Within transition-state theory on r²SCAN+rVV10, the reaction Si-N + NH3 → Si-NH2 + H-N of one molecule with one Si-N bond in silicon-rich hydrogenated amorphous silicon nitride (SiN:H) with 13% H (modelled as Si52N56H16) (at one 1.78 Å bond picked as typical, with the attacked Si bonded to 3 N and 1 Si, and the leaving N to 3 Si at angles of 116° and 122° to the bond) (remark: not checked against measurements; the glass is a bond-switching model; may be several orders of magnitude too high; the attacked bond doesn't fully break; no tunnelling or back reaction) is found to have a log10 of the rate constant in s⁻¹ from the pre-reaction complex at 25 °C of -30.2 and a lg r at 25 °C (reaction frequency r per bond in s⁻¹, gas uptake equilibrated at 1 bar) of -30.2.

Within rev-vdW-DF2 + harmonic transition-state theory, outward diffusive transport of F at the mixed Al–Co termination of CoAl(110) (absorbed F (up to 2.15 Å deep) to adsorbed, each in its lowest-energy site, 1.5 atoms/nm²) (remark: not checked against measurements) is found to have a decadic logarithm of the 200 °C rate coefficient in s⁻¹ of 12.7, a decadic logarithm of the 300 °C rate coefficient in s⁻¹ of 12.7 and a decadic logarithm of the 400 °C rate coefficient in s⁻¹ of 12.8.

Within BEEF-vdW + harmonic transition-state theory on rescaled rev-vdW-DF2 geometries and vibrations, sulfur diffusion from below toward the Rh(111) surface (1.8 × 10¹⁴ S atoms/cm², migration from the most favorable site 2.15–4.3 Å deep to the most favorable one no deeper than 2.15 Å) (remark: not checked against measurements; rough, as the saddle is mainly a motion of other atoms; the saddle leads to a state with a displaced host atom) is found to have a decadic logarithm of the 200 °C rate coefficient in s⁻¹ of 5.7, a decadic logarithm of the 300 °C rate coefficient in s⁻¹ of 7.0 and a decadic logarithm of the 400 °C rate coefficient in s⁻¹ of 8.0.

Within BEEF-vdW + harmonic transition-state theory on rescaled rev-vdW-DF2 geometries and vibrations, penetration of atomic carbon into the silicon-terminated (101̄2) surface of TaSi₂ (C at 1.0 at./nm², from its strongest binding site on the surface to its strongest within 2.15 Å below it) (remark: not checked against measurements) is found to have a decadic logarithm of the 200 °C rate coefficient in s⁻¹ of 2.4, a decadic logarithm of the 300 °C rate coefficient in s⁻¹ of 4.3 and a decadic logarithm of the 400 °C rate coefficient in s⁻¹ of 5.6.